DFT results

compound  symmetry  system  functional  remark  result  measured
zirconium tantalum selenide Zr3TaSe8  R-3m  -  PET-OMat-S (machine-learned potential)  doubtful: it includes the strain energy of another functional's geometry  formation enthalpy -1.19 eV/atom  -
copper silver iridium bromide CuAgIrBr6  R3  biaxial ε∥ = +1.2%, (0001) plane  r²SCAN+D3(BJ)  -  N(E) within ~0.2 eV of EF 0.696 states/eV per atom; spin polarisation in the vicinity of the Fermi level -75.51 %; highest spin moment of any atom 0.381 μ_B; E_strain 1.805 meV per atom; average of the two in-plane principal stresses (tension taken as positive) 0.957 GPa  -
VAg3 intermetallic  I4/mmm  -  r²SCAN-L  not the ground state  N(E) within ~0.2 eV of EF 0.855 states/eV per atom; average band velocity magnitude at EF 2.759 10⁵ m/s; spin polarisation in the vicinity of the Fermi level 41.42 %; highest spin moment of any atom 2.440 μ_B  -
2H-niobium diselenide  -  [11-20] axis strained uniaxially by +2%  r²SCAN+D3(BJ)  -  N(E) within ~0.2 eV of EF 0.939 states/eV per atom; E_strain 3.320 meV per atom; uniaxial stress (tension positive) 2.401 GPa  -
Ga2SiSe  I-42d  -  PBEsol  -  transverse wave speed cT in a polycrystalline solid 2.774 km/s; Debye temperature from elastic constants 323.3 K  -
Zr2Mo2CN3  Imm2  [010] axis strained uniaxially by +0.5%  SOGGA  -  N(E) within ~0.2 eV of EF 0.443 states/eV per atom  -
C10H10O4Se2  P-1  with the lattice vectors of C10H10O4S2  MVS  -  conduction-band effective mass 1.61 m_e  -
hafnium tantalum niobium sulfide HfTaNb2S8  C2/m  -  r²SCAN+D3(BJ)  -  lattice parameter a 13.16 angstrom; b-axis length 3.430 angstrom; unit-cell parameter c 11.88 angstrom; ρ 5.545 g cm⁻³; avg. NN distance rNN 2.466 angstrom; conventional unit cell angle β 116.4 °  -
silver phosphide Ag3P11  Cm  at 4.5 GPa  LDA  -  harmonic average of the effective mass of holes over crystal directions 0.318 m_e  -
CuTaF6  P42/mcm  -  PBEsol  -  G_Hill 7.86 GPa; VRH-averaged elastic modulus E 22.39 GPa; second-order elastic constant C11 82.24 GPa; second-order elastic constant C12 38.17 GPa; second-order elastic constant C13 35.83 GPa  -
ordered ScZr0.5Ti0.5Co2  P4/mmm  biaxial ε∥ = +2.4%, (100) plane  PBEsol  -  volume per atom 14.7 Å³ per atom  -
Ca2GeS4  P2_1/m  [001] axis strained uniaxially by +1.2%  PBEsol  -  E_strain 0.588 meV per atom; uniaxial stress (tension positive) 0.803 GPa  -
Ge6Si5C3  Cm  [001] axis strained uniaxially by +2%  LAK  -  N(E) within ~0.4 eV of EF 0.036 states/eV per atom  -
GaBAs2  Cm  -  revTPSS  -  computed E_gap 0.27 eV  -
SiPd2  I4/mmm  -  SevenNet-0 (machine-learned potential)  doubtful: it relaxed to a cell whose proportions differ from the given one's by over 8%  compression modulus 160 GPa  -
ordered Ge0.5Si0.5C  R3m  -  vdW-DF  doubtful: it includes the strain energy of another functional's geometry  formation enthalpy 0.65 eV/atom  -
Pd7Al intermetallic  P-1  -  HISS  -  N(E) within ~0.2 eV of EF 0.732 states/eV per atom  -
barium lead molybdenum oxide BaPbMo2O8  I-4  -  HSE06  -  conduction-band effective mass 1.20 m_e  -
BiSb3S3Te3  Imm2  at 6 GPa  r2SCAN  -  volume per atom 25.4 Å³ per atom  -
Cu2Co2TeO6  C2/m  -  r2SCAN  -  ρ 6.294 g cm⁻³; avg. NN distance rNN 2.001 angstrom; lattice parameter a 5.587 angstrom; b-axis length 8.554 angstrom; unit-cell parameter c 5.536 angstrom; conventional unit cell angle β 110.8 °  -
BN  F-43m  +2% biaxial strain in the (111) plane, other dimensions held  PET-OMat-S (machine-learned potential)  -  E_strain 14.23 meV per atom; average of the two in-plane principal stresses (tension taken as positive) 18.47 GPa  -
rubidium lithium zinc telluride RbLiZnTe2  I-4m2  -  DD-RSH-CAM  -  computed Eg (direct) 2.949 eV  -
manganese cobalt germanide MnCo2Ge  Fm-3m  biaxial ε∥ = -1.5%, (001) plane  HSE06  -  magnetic moment 1.33 Bohr magnetons per atom  unstrained MnCo2Ge (L2_1, Fm-3m): saturation moment per atom 1.21 μB
B5SbAs4  R3m  -  PBEsol  -  harmonic average of the effective mass of holes over crystal directions 0.276 m_e  -